Computed values

Within binary-encounter-Bethe (BEB) theory on Hartree-Fock orbitals with an ωB97M-V threshold, gaseous IrO2(OH) (name: hydroxodioxoiridium) (remark: not checked against measurements; its ionization threshold is unsure; Hartree-Fock's electronic state may differ from DFT's) is found to have a total electron-impact ionization cross section at 100 eV of 8.38 Å², a total electron-impact ionization cross section at 200 eV of 7.35 Å², a total electron-impact ionization cross section at 500 eV of 4.68 Å² and a total electron-impact ionization cross section at 1000 eV of 2.93 Å².

Within rev-vdW-DF2, subsurface interstitial H under the Co/Si-terminated CoSi(100) surface (1.3 H atoms/nm², most stable site 2.15 to 4.3 Å deep) is found to have a largest displacement of a host atom of 0.09 Å and a strain energy of the host lattice of 0.17 eV.

Within PBEsol on r2SCAN geometries, the model's 38 Al atoms bonded to four O in the amorphous Al2O3 in a stack of TaN(001)/a-Al2O3/TaN(001) stack with 4.8 extra O atoms per nm² (remark: atoms' shifts narrowly missed their lab check; one small model of the interface; the stack has a lower, rebuilt form; the shift's zero is unsure by a few tenths of an eV; the frozen core made Al's shifts 12% off in test molecules) is found to have a mean initial-state Al 2p binding-energy shift (relative to the mean line 3 to 5.5 Å from the metal in the amorphous Al2O3) of -0.17 eV, a lowest initial-state Al 2p binding-energy shift (relative to the mean line 3 to 5.5 Å from the metal in the amorphous Al2O3) of -0.89 eV and a highest initial-state Al 2p binding-energy shift (relative to the mean line 3 to 5.5 Å from the metal in the amorphous Al2O3) of 0.52 eV.

Tricarbonyl(trimethylenemethane)ruthenium adsorbed on a full inhibitor layer of butanethiol (bound by BuSH → C4H9S* + H*; 5.1 per nm²), less one molecule per cell, on bare C54-phase TiSi2(001) (surface cell area 1.57 nm²) was studied in r2SCAN+rVV10 (remark: not checked against measurements; includes a rearrangement of the surface; the slab has a lower form), where its molecular adsorption energy (negative if bound) equals -0.48 eV.

Within r2SCAN+rVV10, a free-standing (111) film of 5 cation layers cut from cubic P-43m ZrO2 (at -6% biaxial strain, bare, held to its symmetry) (remark: not checked against measurements; keeps its phase only while its symmetry is held) is found to have a mean bond length of O bound to 3 cations (at the polarization's negative face) of 2.16 Å, a mean Bader charge of O bound to 3 cations (at the polarization's negative face) of -1.33 e, a mean bond length of O bound to 4 cations (at the polarization's negative face) of 2.22 Å and a mean Bader charge of O bound to 4 cations (at the polarization's negative face) of -1.34 e.

4H-SiC (P63mc) with Al on 1.56% of the C sites (7.6×10²⁰ cm⁻³) (periodic array of neutral dopants, site beside 4 Si (hexagonal), at the undoped r2SCAN lattice, site symmetry 3m, no spin-orbit coupling) was studied in LAK on r2SCAN geometries (remark: not checked against measurements; another form is close in energy, and other methods may prefer it), where its calculated change in the band gap on doping (between the host-like band edges) equals 0.095 eV.

gaseous CS (name: carbon monosulfide) was studied in r2SCAN-D4//ωB97X-D3(BJ), where its adiabatic ionization energy equals 11.16 eV.

Within HISS, an O vacancy near the interface of amorphous Al2O3 on amorphous In3GaZn2O8 (0.1 Å into the amorphous In3GaZn2O8 from interface 1, at a site bonded to 1 Al + 1 Ga + 1 In, Fermi level at the VBM of amorphous In3GaZn2O8, against O2 molecules) (remark: one site in one model; a lower structure may be missing; not checked against measurements) is found to have a formation energy (charge +2) of -2.83 eV.